DFT results

Compound; Case; Functional; Remark; Result
substitutional La on the Hf site with a paired O vacancy at the 180° domain boundary on the (100) plane in polar Pca2₁ Hf₀.₅Zr₀.₅O₂; flipped tetragonal pattern, in-register polar layers, cation layers alternate along c, pair at (0, 0, 0) and (-0.25, -0.25, 0.25) of nonpolar parent cell, total charge +1, O site CN 3, DW area 51 Å²/pair; r2SCAN+rVV10; "not checked against measurements; a lower state, in which the wall leaves or distant rows reverse, isn't counted; the wall slides freely from some places; the wall is held partway through a step, so it depends on the defects' spacing; uncorrected for its images' field, which can attract the wall"; defect-to-DW binding energy (positive means attraction) 1.035 eV
N(O) substitutional point defect at the 180° domain wall with (010) wall plane in FE orthorhombic Pca2_1 ZrO₂; locally Pbca, tetragonal mode reversed, no shift of the polar layers, q = -1, 4-coordinate O site, defect at (0.25, 0.25, 0.25) in the nonpolar parent cell, 54 Å² of wall per defect; LDA on r2SCAN+rVV10 geometries; "not checked against measurements; uncorrected for its images' field, which can attract the wall"; "defect-to-DW binding energy (positive means attraction) 0.008 eV; absolute difference in defect energy between the two domains 0.000 eV"
Cr_Al at the 180° (112̄0) domain wall in wurtzite AlN; one defect of charge 0 per 107 Å² of armchair inversion boundary; HSE06 on r2SCAN+rVV10 geometries; not checked against measurements; "defect-to-DW binding energy (positive means attraction) 0.217 eV; absolute difference in defect energy between the two domains 0.002 eV"
In in place of Al at the 180° domain wall on (10-10) in wurtzite AlN; the zigzag inversion boundary IDB*, charge 0, one defect per 185 Å² of wall; r2SCAN on r2SCAN+rVV10 geometries; not checked against measurements; "defect-to-DW binding energy (positive means attraction) 0.011 eV; absolute difference in defect energy between the two domains 0.000 eV"
W(Hf) substitutional point defect at the 180° domain wall with (010) wall plane in FE orthorhombic Pca2_1 Hf₀.₅Zr₀.₅O₂; tetragonal pattern preserved, polar layers aligned, layered cation ordering alternating along c, charge state +2, defect at (0, 0, 0) in the nonpolar parent cell, one defect per 53 Å² of wall area; LDA on r2SCAN+rVV10 geometries; "not checked against measurements; the wall slides freely from some places; uncorrected for its images' field, which can attract the wall"; defect-to-DW binding energy (positive means attraction) 0.535 eV
substitutional Al on the Hf site with a paired O vacancy at the 180° domain boundary on the (100) plane in polar Pca2₁ Hf₀.₅Zr₀.₅O₂; flipped tetragonal pattern, in-register polar layers, cation layers alternate along c, pair at (0, 0, 0) and (0.25, -0.25, 0.25) of nonpolar parent cell, total charge +1, O site CN 3, DW area 51 Å²/pair; LDA on r2SCAN+rVV10 geometries; "not checked against measurements; the defect changes its form as the wall passes; a layer can be half reversed, so the wall's places are only nominal; the wall doesn't stay at some places; the wall slides freely from some places; uncorrected for its images' field, which can attract the wall"; defect-to-DW binding energy (positive means attraction) 0.929 eV
Si in place of Hf paired with a vacancy of O at the 180° domain wall on (010) in polar orthorhombic (Pca21) Hf0.5Zr0.5O2; with the tetragonal pattern kept and the polar layers in register, cations ordered in planes that alternate along c, charge 0, defect at (0, 0, 0) and (0.25, -0.25, 0.25) of the non-polar parent's cell, 3-fold O site, one defect per 53 Å² of wall; LDA on r2SCAN+rVV10 geometries; "not checked against measurements; the defect partly reverses its neighbours; the wall slides freely from some places"; defect-to-DW binding energy (positive means attraction) 0.792 eV
vacancy of Pb at the head-to-tail 90° domain wall on (101) in tetragonal PbTiO3; defect coordinates (0, 0, 0) referred to the nonpolar parent cell, charge q = -2, wall coverage of one defect per 89 Å²; HSE06 on r2SCAN+rVV10 geometries; "not checked against measurements; the periodic cell distorts the wall's potential step; uncorrected for its images' field, which can attract the wall"; "defect-to-DW binding energy (positive means attraction) 0.082 eV; absolute difference in defect energy between the two domains 0.001 eV"
substitutional Y on the Hf site with a paired O vacancy at the 180° domain boundary on the (100) plane in polar Pca2₁ Hf₀.₅Zr₀.₅O₂; flipped tetragonal pattern, in-register polar layers, cation layers alternate along c, pair at (0, 0, 0) and (0.25, -0.25, 0.25) of nonpolar parent cell, total charge +1, O site CN 3, DW area 51 Å²/pair; HSE06 on r2SCAN+rVV10 geometries; "not checked against measurements; the wall slides freely from some places; uncorrected for its images' field, which can attract the wall"; defect-to-DW binding energy (positive means attraction) 1.388 eV
substitutional Al on the Hf site with a paired O vacancy at the 180° domain boundary on the (010) plane in polar Pca2₁ HfO₂; tetragonal distortion in phase across the boundary, polar layers not offset, net charge +1, pair at nonpolar parent coordinates (0, 0, 0) and (0.25, -0.25, -0.25), O site of coordination number 3, 53 Å² of boundary per pair; r2SCAN+rVV10; "not checked against measurements; uncorrected for its images' field, which can attract the wall"; "defect-to-DW binding energy (positive means attraction) 0.340 eV; absolute difference in defect energy between the two domains 0.057 eV"
Sc in place of Al at the 180° domain wall on (10-10) in wurtzite AlN; the zigzag inversion boundary IDB*, at -2% biaxial strain across the polar axis, charge 0, one defect per 92 Å² of wall; PBEsol on r2SCAN+rVV10 geometries; not checked against measurements; "defect-to-DW binding energy (positive means attraction) 0.016 eV; absolute difference in defect energy between the two domains 0.000 eV"
Ti(Hf) substitutional point defect at the 180° domain wall with (010) wall plane in FE orthorhombic Pca2_1 Hf₀.₅Zr₀.₅O₂; Pbca-like DW, reversed tetragonal mode, in-register polar layers, c-layered cations, q = 0, defect at nonpolar parent position (0, 0, 0), A_DW = 53 Å² per defect; HSE06 on r2SCAN+rVV10 geometries; not checked against measurements; "defect-to-DW binding energy (positive means attraction) -0.003 eV; absolute difference in defect energy between the two domains 0.001 eV"
Zr substituting for Ti at the 180° domain wall on (100) in tetragonal PbTiO₃; pseudomorphic to SrTiO₃, q = 0, defect coordinates (0.5, 0.5, 0.5) referred to the non-polar parent structure, defect coverage of one per 65 Å² of wall; PBEsol on r2SCAN+rVV10 geometries; not checked against measurements; "defect-to-DW binding energy (positive means attraction) 0.067 eV; absolute difference in defect energy between the two domains 0.001 eV"
In_Li at the 180° (112̄0) DW in R3c-LiNbO₃; Y wall, defect charge +2, fractional position (0.25, 0.25, 0.25) in the non-polar parent's rhombohedral cell, areal density one defect per 82 Å²; PBEsol on r2SCAN+rVV10 geometries; "not checked against measurements; uncorrected for its images' field, which can attract the wall"; "defect-to-DW binding energy (positive means attraction) 0.006 eV; absolute difference in defect energy between the two domains 0.001 eV"
proton bound to O at the 180° domain wall on (100) in tetragonal PbTiO3; pseudomorphic to SrTiO₃, q = +1, defect coordinates (0.5, 0.5, 0) referred to the non-polar parent structure, defect coverage of one per 65 Å² of wall; HSE06 on r2SCAN+rVV10 geometries; "not checked against measurements; uncorrected for its images' field, which can attract the wall"; "defect-to-DW binding energy (positive means attraction) 0.191 eV; absolute difference in defect energy between the two domains 0.002 eV"
H(O) substitutional point defect at the 180° domain wall with (010) wall plane in FE orthorhombic Pca2_1 HfO₂; locally Pbca, tetragonal mode reversed, no shift of the polar layers, q = +1, 4-coordinate O site, defect at (0.25, 0.25, 0.25) in the nonpolar parent cell, 53 Å² of wall per defect; LDA on r2SCAN+rVV10 geometries; "not checked against measurements; uncorrected for its images' field, which can attract the wall"; "defect-to-DW binding energy (positive means attraction) -0.001 eV; absolute difference in defect energy between the two domains 0.000 eV"
Si(Hf) substitutional point defect at the 180° domain wall with (100) wall plane in FE orthorhombic Pca2_1 HfO₂; DW type: tetragonal pattern conserved with no polar-layer offset, charge: 0, defect position in nonpolar parent cell: (0.5, 0, 0.5), DW area per defect: 51 Å²; r2SCAN+rVV10; "not checked against measurements; the wall slides freely from some places; the fixed cell favours places midway through a step"; defect-to-DW binding energy (positive means attraction) 1.327 eV
Y_Al at the 180° (213̄0) domain wall in wurtzite AlN; kinked IDB* (one kink per 2½ cells) advancing by kink motion, +2% biaxial strain in the plane normal to the polar axis, defect charge 0, wall area per defect 82 Å²; r2SCAN+rVV10; not checked against measurements; "defect-to-DW binding energy (positive means attraction) 0.147 eV; absolute difference in defect energy between the two domains 0.000 eV"
Al substituting for Ti at the 180° domain wall on (100) in tetragonal PbTiO₃; pseudomorphic to SrTiO₃, q = -1, defect coordinates (0.5, 0.5, 0.5) referred to the non-polar parent structure, defect coverage of one per 65 Å² of wall; PBEsol on r2SCAN+rVV10 geometries; "not checked against measurements; uncorrected for its images' field, which can attract the wall"; "defect-to-DW binding energy (positive means attraction) 0.121 eV; absolute difference in defect energy between the two domains 0.001 eV"
an interstitial O at the 180° domain wall on (010) in polar orthorhombic (Pca21) Hf0.5Zr0.5O2; with the tetragonal pattern kept and the polar layers in register, cations ordered in planes that alternate along c, charge -2, defect at (0, 0, 0.5) of the non-polar parent's cell, one defect per 53 Å² of wall; r2SCAN+rVV10; "not checked against measurements; the defect partly reverses its neighbours; the defect changes its form as the wall passes; a layer can be half reversed, so the wall's places are only nominal; the extra O can hold its layer partly reversed; the wall slides freely from some places; the wall is held partway through a step, so it depends on the defects' spacing; uncorrected for its images' field, which can attract the wall"; defect-to-DW binding energy (positive means attraction) 0.088 eV
Mg(Hf) substitutional point defect at the 180° domain wall with (010) wall plane in FE orthorhombic Pca2_1 Hf₀.₅Zr₀.₅O₂; tetragonal pattern preserved, polar layers aligned, layered cation ordering alternating along c, charge state -2, defect at (0, 0, 0) in the nonpolar parent cell, one defect per 53 Å² of wall area; r2SCAN on r2SCAN+rVV10 geometries; "not checked against measurements; the wall slides freely from some places; uncorrected for its images' field, which can attract the wall"; defect-to-DW binding energy (positive means attraction) 0.026 eV
Mn_Ti defect at a head-to-tail 90° (101) domain wall in tetragonal PbTiO₃; defect coordinates (0.5, 0.5, 0.5) referred to the nonpolar parent cell, charge q = 0, wall coverage of one defect per 89 Å²; LDA on r2SCAN+rVV10 geometries; not checked against measurements; "defect-to-DW binding energy (positive means attraction) 0.077 eV; absolute difference in defect energy between the two domains 0.006 eV"
substitutional La on the Hf site with a paired O vacancy at the 180° domain boundary on the (110) plane in polar Pca2₁ HfO₂; with the tetragonal pattern reversed and the polar layers in register, charge +1, defect at (0, 0, 0) and (0.25, -0.25, 0.25) of the non-polar parent's cell, 3-fold O site, one defect per 73 Å² of wall; r2SCAN+rVV10; "not checked against measurements; the wall slides freely from some places; uncorrected for its images' field, which can attract the wall"; defect-to-DW binding energy (positive means attraction) 1.121 eV
Mg in place of Ga paired with O in place of N at the 180° domain wall on (10-10) in wurtzite GaN; the zigzag inversion boundary IDB*, charge 0, defect at (0.333, 0.667, 0) and (0.333, 0.667, -0.5) of the non-polar parent's cell, one defect per 99 Å² of wall; r2SCAN on r2SCAN+rVV10 geometries; not checked against measurements; "defect-to-DW binding energy (positive means attraction) -0.033 eV; absolute difference in defect energy between the two domains 0.461 eV"
vacancy–impurity pair (Al vacancy, O on the N site) at the 180° (213̄0) domain wall in wurtzite-phase AlN; IDB*, kink density 1 per 2.5 cells, wall displacement via kink migration, defect charge state q = -2, located at (0.333, 0.667, 0) and (0.333, 0.667, -0.5) in the non-polar reference (parent) cell, wall coverage one per 82 Å²; r2SCAN+rVV10; "not checked against measurements; the defect partly reverses its neighbours; uncorrected for its images' field, which can attract the wall"; "defect-to-DW binding energy (positive means attraction) 0.294 eV; absolute difference in defect energy between the two domains 0.862 eV"
paired Si_Al and C_N substituents at the 180° DW on (112̄0) in wz-AlN; armchair inversion DW, two-site defect carrying charge 0 at (0.333, 0.667, 0) and (-0.333, 0.333, 0) in the high-symmetry nonpolar cell, 1 per 107 Å² of DW; HSE06 on r2SCAN+rVV10 geometries; not checked against measurements; "defect-to-DW binding energy (positive means attraction) 0.036 eV; absolute difference in defect energy between the two domains 0.000 eV"
La in place of Zr at the 180° domain wall on (010) in polar orthorhombic (Pca21) ZrO2; with the tetragonal pattern kept and the polar layers in register, charge -1, defect at (0, 0, 0) of the non-polar parent's cell, one defect per 54 Å² of wall; r2SCAN on r2SCAN+rVV10 geometries; "not checked against measurements; the wall slides freely from some places; uncorrected for its images' field, which can attract the wall"; defect-to-DW binding energy (positive means attraction) 0.205 eV
substitutional Gd on the Hf site with a paired O vacancy at the 180° domain boundary on the (010) plane in polar Pca2₁ Hf₀.₅Zr₀.₅O₂; with the tetragonal pattern reversed and the polar layers in register, which is locally Pbca, cations ordered in planes that alternate along c, charge +1, defect at (0, 0, 0) and (0.25, -0.25, 0.25) of the non-polar parent's cell, 3-fold O site, one defect per 53 Å² of wall; HSE06 on r2SCAN+rVV10 geometries; "not checked against measurements; uncorrected for its images' field, which can attract the wall"; "defect-to-DW binding energy (positive means attraction) 0.040 eV; absolute difference in defect energy between the two domains 0.000 eV"
Al substituting for Ti at the 180° domain wall on (100) in tetragonal BaTiO₃; pseudomorphic to SrTiO₃, q = -1, defect coordinates (0.5, 0.5, 0.5) referred to the non-polar parent structure, defect coverage of one per 65 Å² of wall; HSE06 on r2SCAN+rVV10 geometries; "not checked against measurements; uncorrected for its images' field, which can attract the wall"; "defect-to-DW binding energy (positive means attraction) 0.008 eV; absolute difference in defect energy between the two domains 0.001 eV"
Ce(Hf) substitutional point defect at the 180° domain wall with (010) wall plane in FE orthorhombic Pca2_1 HfO₂; locally Pbca wall with tetragonal-mode reversal but no polar-layer shift, one q = 0 defect per 53 Å² of wall, located at (0, 0, 0) in the non-polar parent cell; HSE06 on r2SCAN+rVV10 geometries; not checked against measurements; "defect-to-DW binding energy (positive means attraction) 0.012 eV; absolute difference in defect energy between the two domains 0.001 eV"
N in place of O at the 180° domain wall on (010) in polar orthorhombic (Pca21) HfO2; with the tetragonal pattern kept and the polar layers in register, charge -1, defect at (0.25, 0.25, 0.25) of the non-polar parent's cell, 4-fold O site, one defect per 53 Å² of wall; r2SCAN+rVV10; "not checked against measurements; uncorrected for its images' field, which can attract the wall"; "defect-to-DW binding energy (positive means attraction) 0.005 eV; absolute difference in defect energy between the two domains 0.001 eV"
Y(Hf) substitutional point defect at the 180° domain wall with (100) wall plane in FE orthorhombic Pca2_1 HfO₂; DW type: tetragonal pattern conserved with no polar-layer offset, charge: -1, defect position in nonpolar parent cell: (0.5, 0, 0.5), DW area per defect: 51 Å²; HSE06 on r2SCAN+rVV10 geometries; "not checked against measurements; the fixed cell favours places midway through a step; uncorrected for its images' field, which can attract the wall"; defect-to-DW binding energy (positive means attraction) 0.039 eV